Simulation summary

compound	space group	case	theory	remark	result
wurtzite GaN	P63mc	Be on Ga's site, charge 0, spin 1/2, about C3v symmetry, nucleus: Ga with 4 N at 1.95 Å, 2.98 Å from the atom with the most spin	PBEsol on HSE06 geometries	the isotropic part lacks core polarization	isotropic ⁶⁹Ga hyperfine coupling a -11.2 MHz; axial ⁶⁹Ga hyperfine coupling b (A∥ = a + 2b) 0.38 MHz
(100)-oriented β-ZrF4 surface	-	ligand transfer F* + Al(CH3)3 → CH3* + AlF(CH3)2, which hands CH3 to a top Zr atom (originally bonded to 6 F; already with 1 CH3 in place of as many F), cell area 1.54 nm²	HSE06-D3(BJ)//r2SCAN+rVV10	not checked against measurements	energy of the most strongly bound state found (relative to the separated reactants) -1.31 eV
W at an Ti site in a-TiB2	-	mean of the per-site values	PBEsol on r2SCAN geometries	not checked against measurements; a learned potential made the glass; sites were chosen for an easy hop of the host's atom	barrier to hop into a neighbouring Ti vacancy 2.63 eV
La2O3(0001) (hexagonal phase, clean surface)	-	O atom (in OH; bonded to H, and to 3 La of the surface; donating an H bond to O) of reacted H2O2 (split into 2 × OH (on La)), coverage 0.83 × 10¹⁴ cm⁻²	r2SCAN on r2SCAN+rVV10 geometries	other products may be lower	Bader charge of O (ground state) -1.40 e
bixbyite In2O3	Ia-3, #206	Mo_{In}-Va_{In} associate, charge +1, spin 1/2, on the In site with 6 O at a mean 2.18 Å and the In site with 6 O at a mean 2.19 Å, about C1 symmetry, nucleus: In with 6 O at 2.11 to 2.22 Å, 2.16 Å from the atom with the most spin	DD-PBE0 on HSE06 geometries	this charge is never the stable one; the isotropic part lacks core polarization	isotropic ¹¹⁵In hyperfine coupling a -122 MHz; axial ¹¹⁵In hyperfine coupling b (A∥ = a + 2b) -1.97 MHz
S-covered Al(100) at a coverage of 9.4 S atoms/nm², starting from the clean surface	-	cell area 1.27 nm²	r2SCAN+rVV10	a rebuilt layer, which a real surface needn't reach; from a provisional projection	mean ICOHP of the intact back bonds to Al before the modification (lifted surface Al bonded to 4 S of the added atoms) -2.58 eV; mean ICOHP of the intact back bonds to Al after the modification (lifted surface Al bonded to 4 S of the added atoms) -0.55 eV
a-InZnO (In:Zn = 1:3)	-	Zn atom (bonded to 4 O; 3.99 Å from the defect) at an O vacancy with one H 3.5 Å away (charge -1; as H on metal; the missing O was bonded to 1 In and 3 Zn; the metals nearest to the vacant site are Zn at 1.5 Å, Zn at 2.0 Å, Zn at 2.1 Å, In at 2.1 Å and In at 3.5 Å)	DFT (r2SCAN)	such values missed their lab check; a learned potential made the glass; it may ionize in a larger cell; metals trap two of the electrons, and in HSE06 such forms are almost never as stable as charge +1; the sign means little, as η is near 1	quadrupole coupling C_Q of ⁶⁷Zn 12.1 MHz; field-gradient asymmetry η 0.98
zirconium at the coincidence-lattice interface of rhodium (111) with the (0001) face of β-phase Si3N4	-	Γ = 1/1.56 atoms/nm², 25:3 interface supercell, twisted by 30°, Si3N4 lattice strained 2% and 2%	DFT (r2SCAN)	not checked against measurements; an idealized interface, with no sites tried inside the Si3N4; the host has moments that may be an artifact; the fracture surfaces are metastable	free-surface segregation energy from a substitutional site in bulk Rh (negative if bound) (solute on the Rh fracture surface) -0.49 eV
o-HfO2	Pca2_1, #29	F_{O}-Si_{Hf} associate, charge 0, spin 1/2, on the O site with 3 Hf at a mean 2.10 Å, about C1 symmetry, nucleus: F with 2 Hf at 2.07 to 2.17 Å, part of the defect, 2.63 Å from the atom with the most spin	PBEsol on HSE06 geometries	this charge is never the stable one; the electron may be partly the host's own; in a test radical the isotropic part was over 25% off the all-electron value	isotropic ¹⁹F hyperfine coupling a 237 MHz; axial ¹⁹F hyperfine coupling b (A∥ = a + 2b) 27.8 MHz
amorphous In-Ga-Zn oxide (In:Ga:Zn = 3:2:1)	-	O atom (bonded to 1 In and 2 Ga; 3.45 Å from the defect) at an O vacancy (charge +2; the missing O was bonded to 3 In and 1 Ga; nearest metals In at 2.3 Å, In at 2.4 Å, Ga at 2.4 Å, In at 2.5 Å and Ga at 3.7 Å)	HSE06 on r2SCAN geometries	such values missed their lab check; a learned potential made the glass; the sign means little, as η is near 1	quadrupole coupling C_Q of ¹⁷O 4.13 MHz
(101) surface of α-cristobalite SiO2 with 4.9 Q³ silanols/nm²	-	band of the antisymmetric Si-O stretch of O bonded to two Si (one mode per cell) at the reacting site before the step O-SiMe3* + SiH2(NEt2)2 → O-SiH2(NEt2)* + SiMe3(NEt2) (earlier: SiMe3(NMe2) binds at O-H and loses NMe2 as HNMe2), simulation cell of 1.6 nm²	DFT (PBEsol)	not checked against measurements; rough, from few k-points	infrared intensity (per cell, summed over both in-plane directions) 14 km/mol
fluorine-terminated bixbyite-type Y2O3(111) with a F surface density of 3.1 nm⁻²	-	reaction Y* + 3 F* + Ga(NMe2)3(g) → Y vacancy + YF2(NMe2)(g) + GaF(NMe2)2(g) at a top Y atom (originally bonded to 3 O and 3 F), cell area 1.94 nm²	r2SCAN+rVV10	this method missed its lab check on which materials etch	overall reaction energy per atom removed 9.39 eV
wurtzite ZnO	P63mc	N on O's site next to S on O's site, charge 0, spin 1/2, about Cs symmetry, nucleus: Zn with 2 O at 1.95 Å, 1 N at 1.98 Å and 1 S at 2.26 Å, 1.98 Å from the atom with the most spin	PBEsol on HSE06 geometries	-	quadrupole coupling eQVzz/h of ⁶⁷Zn 21.2 MHz; net spin on the atom (in its Voronoi cell) 0.043 electrons
(Li, B) co-doped layered hexagonal ZnO with 4.17% Li and 4.17% B on the cation sites, layers held flat	-	0 GPa, Zn44Li2B2O48 quasirandom supercell, single configuration	DFT-LDA	the same calculation in HSE06 missed its lab check	computed band gap (counting any defect levels) 1.10 eV
sublimation Ca2(iPr-guan)4(s) → Ca2(iPr-guan)4(g)	-	molecular crystal, SG P-1, 2 f.u./primitive cell, hypothetical packing modeled on the Sr analog	r2SCAN-D4//rev-vdW-DF2	the same calculation in rev-vdW-DF2 missed its lab check on differences between like compounds	static sublimation energy (no vibrations) 161.5 kJ/mol; sublimation enthalpy at 298 K (estimated as the static energy minus 2RT) 156.6 kJ/mol; D4 dispersion part of the static sublimation energy 127.3 kJ/mol
ceria (CeO2)	Fm-3m, #225	Ir_{Ce}	hybrid DFT (HSE06)	spin-orbit coupling matters here, and is left out; less sure for a partly filled d or f shell; r2SCAN misplaces the host's 4f levels; a charge may not be stable; the host's gap may be too narrow	transition level above valence band (+2/+1) 2.00 eV; transition level below conduction band (+2/+1) 1.63 eV; transition level above valence band (+1/0) 2.01 eV; transition level below conduction band (+1/0) 1.62 eV; transition level above valence band (-1/-2) 2.70 eV; transition level below conduction band (-1/-2) 0.93 eV